Computed values

| formula | case | method | remark | result |
|---|---|---|---|---|
| amorphous SiO2 with 4.1 OH per nm² | reaction O-H* + AlMe2(OiPr) → O-AlMe2* + iPrOH (AlMe2(OiPr) = isopropoxodimethylaluminium) at a full inhibitor layer of bis(dimethylamino)dimethylsilane (bound by SiMe2(NMe2)2 + H* → SiC4H12N* + C2H7N; 2.1 per nm²), less one molecule per cell,, 1.45 nm² cell, gas at 10 Pa | transition-state theory on r2SCAN+rVV10 | not checked against measurements; one patch of a glass that a learned potential made; the reference layer relaxed to a lower form; the slab has a lower form; with estimated vibrations | log10 of the net rate per site in s⁻¹, ignoring competing reactions (150 °C) 1.2; log10 of the net rate per site in s⁻¹, ignoring competing reactions (250 °C) 3.8; log10 of the net rate per site in s⁻¹, ignoring competing reactions (350 °C) 3.6 |
| hydroxylated monoclinic ZrO$_2$($\bar{1}$11) facet bearing 4.5 bridging OH groups per square nanometer | reaction [C6H5N]H* + HfCl4 → [C6H5N]HfCl3* + HCl at a full inhibitor layer of aniline (bound by aniline + OH* → C6H6N* + H2O; 2.3 per nm²), 1.33 nm² cell, gas at 10 Pa | transition-state theory on rev-vdW-DF2//r2SCAN+rVV10 | not checked against measurements; a higher saddle may lie on the way; from a constrained structure, not a true saddle; the true top may be higher; with estimated vibrations | log10 of the net rate per site in s⁻¹, ignoring competing reactions (150 °C) 0.4; log10 of the net rate per site in s⁻¹, ignoring competing reactions (250 °C) 0.6; log10 of the net rate per site in s⁻¹, ignoring competing reactions (350 °C) 0.4 |
| amorphous Al$_2$O$_3$ with 7.2 OH per 100 Å² of surface | reaction O-H* + AlMe2(OiPr) → O-AlMe2* + iPrOH (AlMe2(OiPr) = isopropoxodimethylaluminium) at a full inhibitor layer of (dimethylamino)trimethylsilane (bound by SiMe3(NMe2) + H* → SiC3H9* + C2H7N; 2.7 per nm²), less one molecule per cell,, 1.11 nm² cell, gas at 10 Pa | transition-state theory on HSE06-D3(BJ)//r2SCAN+rVV10 | not checked against measurements; one patch of a glass that a learned potential made; the slab has a lower form; with estimated vibrations | log10 of the net rate per site in s⁻¹, ignoring competing reactions (150 °C) 4.4; log10 of the net rate per site in s⁻¹, ignoring competing reactions (250 °C) 4.3; log10 of the net rate per site in s⁻¹, ignoring competing reactions (350 °C) 4.3 |
| bare (0001) face of ruthenium | reaction Hf(MeCp)2Me(OMe) → C14H19HfO* + H* (by C-H scission; Hf(MeCp)2Me(OMe) = methoxo(methyl)bis(methylcyclopentadienyl)hafnium) at a full inhibitor layer of acetylacetone (enol) (bound by Hacac → C5H7O2* + ½ H2; 2.5 per nm²), less one molecule per cell,, 1.57 nm² cell, gas at 10 Pa | transition-state theory on rev-vdW-DF2//r2SCAN+rVV10 | not checked against measurements; assumes that the H is carried off; with estimated vibrations | log10 of the net rate per site in s⁻¹, ignoring competing reactions (150 °C) -4.1; log10 of the net rate per site in s⁻¹, ignoring competing reactions (250 °C) -4.2; log10 of the net rate per site in s⁻¹, ignoring competing reactions (350 °C) -4.2 |
| a-Si$_3$N$_4$ with an areal density of 4.3 per nm² for NH$_2$ and 4.3 per nm² for NH | reaction [C2H3O2]* + Hf(MeCp)2Me2 → Me* + [C2H3O2]Hf(MeCp)2Me (Hf(MeCp)2Me2 = dimethylbis(methylcyclopentadienyl)hafnium) at a full inhibitor layer of acetic acid (bound by AcOH + NH2* → C2H3O2* + NH3; 4.3 per nm²), less one molecule per cell,, 1.16 nm² cell, gas at 10 Pa | transition-state theory on r2SCAN+rVV10 | not checked against measurements; crowded by its periodic images; from a constrained structure, not a true saddle; its edge-sharing tetrahedra may be unusually reactive; one patch of a glass that a learned potential made; the slab has a lower form; with estimated vibrations | log10 of the net rate per site in s⁻¹, ignoring competing reactions (150 °C) -12.9; log10 of the net rate per site in s⁻¹, ignoring competing reactions (250 °C) -10.9; log10 of the net rate per site in s⁻¹, ignoring competing reactions (350 °C) -9.6 |
| Cu$_2$O(100) with 5.6 bridging OH per 100 Å² (model for the native oxide on copper) | reaction Si(nPr)(OMe)3 → Si(nPr)(OMe)2* + OMe* (Si(nPr)(OMe)3 = trimethoxy(propyl)silane), 1.43 nm² cell, gas at 10 Pa | transition-state theory on optB88-vdW//r2SCAN+rVV10 | r2SCAN+rVV10 missed its lab check on sticking probabilities; a lower path may exist; a product has no bond to the surface, and might desorb; the product can fall back, so it assumes a further step that takes 1 s; with estimated vibrations | log10 of the net rate per site in s⁻¹, ignoring competing reactions (150 °C) -5.7; log10 of the net rate per site in s⁻¹, ignoring competing reactions (250 °C) -5.8; log10 of the net rate per site in s⁻¹, ignoring competing reactions (350 °C) -7.4; log10 of the net rate per site in s⁻¹, ignoring competing reactions (450 °C) -8.8 |
| pristine (100) surface of TiN | reaction [C5H7O2]* + Mo(MeCp)(CO)2(NO) → [C5H7O2]Mo(MeCp)(CO)(NO)* + CO (Mo(MeCp)(CO)2(NO) = dicarbonyl(methylcyclopentadienyl)(nitrosyl)molybdenum) at a full inhibitor layer of acetylacetone (enol) (bound by Hacac → C5H7O2* + ½ H2; 3.4 per nm²), 1.78 nm² cell, gas at 10 Pa | transition-state theory on optB88-vdW//r2SCAN+rVV10 | not checked against measurements; from a constrained structure, not a true saddle; its electronic state is in doubt; the final products' energy is unknown; with estimated vibrations | log10 of the net rate per site in s⁻¹, ignoring competing reactions (150 °C) -43.1; log10 of the net rate per site in s⁻¹, ignoring competing reactions (250 °C) -35.6; log10 of the net rate per site in s⁻¹, ignoring competing reactions (350 °C) -30.4 |
| bare (111) face of copper | reaction Hf(OiPr)4 → C12H27HfO4* + H* (by C-H scission; Hf(OiPr)4 = tetraisopropoxohafnium) at a full inhibitor layer of acetylacetone (enol) (bound by Hacac → C5H7O2* + ½ H2; 2.7 per nm²), 1.48 nm² cell, gas at 10 Pa | transition-state theory on r2SCAN+rVV10 | not checked against measurements; a product has no bond to the surface, and might desorb; an unconfirmed saddle; the inhibitors move aside, over an unknown barrier; with estimated vibrations | log10 of the net rate per site in s⁻¹, ignoring competing reactions (150 °C) -4.0; log10 of the net rate per site in s⁻¹, ignoring competing reactions (250 °C) -4.0; log10 of the net rate per site in s⁻¹, ignoring competing reactions (350 °C) -4.0 |
| bare (0001) face of cobalt | reaction MoCl5 → MoCl4* + Cl* at a full inhibitor layer of bis(dimethylamino)dimethylsilane (bound by SiMe2(NMe2)2 → SiC6H17N2* + ½ H2; 0.7 per nm²), 1.47 nm² cell, gas at 10 Pa | transition-state theory on optB88-vdW//r2SCAN+rVV10 | not checked against measurements; its electronic state is in doubt; other bonds change too; with estimated vibrations | log10 of the net rate per site in s⁻¹, ignoring competing reactions (250 °C) 4.1; log10 of the net rate per site in s⁻¹, ignoring competing reactions (400 °C) 4.1; log10 of the net rate per site in s⁻¹, ignoring competing reactions (550 °C) 4.0 |
| amorphous HfO$_2$ with 6.7 OH per 100 Å² of surface | reaction O-H* + MoO2Cl2 → O-MoO2Cl* + HCl at a full inhibitor layer of ethanol (bound by EtOH + OH* → C2H5O* + H2O; 5.9 per nm²), 1.19 nm² cell, gas at 10 Pa | transition-state theory on HSE06-D3(BJ)//r2SCAN+rVV10 | not checked against measurements; a surface atom is drawn up, over an unknown barrier; from a constrained structure, not a true saddle; one patch of a glass that a learned potential made; the separated products may be too high; the true top may be higher; with estimated vibrations | log10 of the net rate per site in s⁻¹, ignoring competing reactions (250 °C) -4.8; log10 of the net rate per site in s⁻¹, ignoring competing reactions (400 °C) -3.9; log10 of the net rate per site in s⁻¹, ignoring competing reactions (550 °C) -3.3 |
| bare (110) face of tungsten | reaction Hf(OtBu)4 → C16H35HfO4* + H* (by C-H scission; Hf(OtBu)4 = tetrakis(tert-butoxo)hafnium) at a full inhibitor layer of bis(dimethylamino)dimethylsilane (bound by SiMe2(NMe2)2 → SiC4H12N* + C2H6N*; 1.3 per nm²), 1.48 nm² cell, gas at 10 Pa | transition-state theory on rev-vdW-DF2//r2SCAN+rVV10 | not checked against measurements; assumes that the H is carried off; the inhibitors move aside, over an unknown barrier; with estimated vibrations | log10 of the net rate per site in s⁻¹, ignoring competing reactions (150 °C) -16.0; log10 of the net rate per site in s⁻¹, ignoring competing reactions (250 °C) -14.4; log10 of the net rate per site in s⁻¹, ignoring competing reactions (350 °C) -13.2 |
| amorphous Ta$_2$O$_5$ with 4.7 OH per 100 Å² of surface | reaction O-H* + HfCp2Cl2 → O-Hf(C5H5)Cl2* + CpH (HfCp2Cl2 = dichlorobis(cyclopentadienyl)hafnium), 1.27 nm² cell, gas at 10 Pa | transition-state theory on r2SCAN+rVV10 | this method missed its lab check on sticking probabilities; one patch of a glass that a learned potential made; the slab has a lower form; with estimated vibrations | log10 of the net rate per site in s⁻¹, ignoring competing reactions (150 °C) -0.5; log10 of the net rate per site in s⁻¹, ignoring competing reactions (250 °C) 0.8; log10 of the net rate per site in s⁻¹, ignoring competing reactions (350 °C) 0.3; log10 of the net rate per site in s⁻¹, ignoring competing reactions (450 °C) -0.1 |
| bare (111) face of rhodium | reaction BuSH → C4H9S* + H* (by C-H scission; BuSH = butanethiol), 0.99 nm² cell, gas at 10 Pa | transition-state theory on optB88-vdW//r2SCAN+rVV10 | r2SCAN+rVV10 missed its lab check on sticking probabilities; a lower path may exist; assumes that the H is carried off; its electronic state is in doubt; r2SCAN+rVV10's magnetism here may be an artefact; with estimated vibrations | log10 of the net rate per site in s⁻¹, ignoring competing reactions (150 °C) 4.4; log10 of the net rate per site in s⁻¹, ignoring competing reactions (250 °C) 4.4; log10 of the net rate per site in s⁻¹, ignoring competing reactions (350 °C) 4.3; log10 of the net rate per site in s⁻¹, ignoring competing reactions (450 °C) 4.3 |
| amorphous TiO$_2$ with 4.1 OH per 100 Å² of surface | reaction [C5H7O2]* + MoCl5 → Cl* + [C5H7O2]MoCl4* at a full inhibitor layer of acetylacetone (enol) (bound by Hacac + OH* → C5H7O2* + H2O; 2.0 per nm²), 1.46 nm² cell, gas at 10 Pa | transition-state theory on rev-vdW-DF2//r2SCAN+rVV10 | not checked against measurements; from a constrained structure, not a true saddle; in the adsorbed product the ligand only bridges to the surface; one patch of a glass that a learned potential made; the constraint may raise the top; the product can fall back, so it assumes a further step that takes 1 s; with estimated vibrations | log10 of the net rate per site in s⁻¹, ignoring competing reactions (250 °C) -6.0; log10 of the net rate per site in s⁻¹, ignoring competing reactions (400 °C) -7.8; log10 of the net rate per site in s⁻¹, ignoring competing reactions (550 °C) -9.0 |